Crystal & Symmetry & Method & Result \\
\hline
Cs$_2$KLuCl$_6$ & Fm$\bar{3}$m & r²SCAN+rVV10 shifted to the HSE06 gap & direct absorption edge (α = 10 μm⁻¹) 6.97 eV; α$_{direct}$ at λ = 589 nm 0.00 per μm; ideal solar cell efficiency for a 0.5 μm thick absorber with direct absorption only 0.0 % \\
MgPd$_6$As$_2$ & C2/m & r²SCAN & L* (CIELAB colour) 80; CIELAB red-green coordinate a* 1; b* 7; C* value in CIELAB color space 7 \\
SrMnO3 & Pm-3m & r²SCAN+U & average Bader volume of Sr 14.5 Å^3; average Bader volume of Mn 6.5 Å^3; average Bader volume of O 11.2 Å^3 \\
ScAlCr$_2$S$_6$ & R3 & r²SCAN & magnetisation μ$_{0M}$ 0.39 T \\